Calculated properties

compound & symmetry & theory & remark & ω_max(Γ) [1/cm] \\
\hline
NiAg8 & I4/mmm & PET-OMat-S (machine-learned potential) & without LO-TO splitting & 158 \\